DFT results

| compound | symmetry | theory | result |
|---|---|---|---|
| TiTa₂O₃ | P4/mmm, #123 | PBE | magnetic moment per atom 0.00 μB/atom |
| Cr2VO6 | Cmcm | r2SCAN+U | ΔHf -2.23 eV atom⁻¹ |